Crystal, Symmetry, System, Functional, Remark, Surface energy [J/m2]
TiFeSi, Pnma, "(010) surface, 3.9 Å film", hybrid DFT (HSE06), doubtful: it includes the strain energy of another functional's geometry, 2.74
hexagonal manganese telluride (Mn2Te3), "P6_3/mcm, hexagonal", "(10-11) surface plane, 4.0 Å thick film", DFT-PBEsol, -, 0.50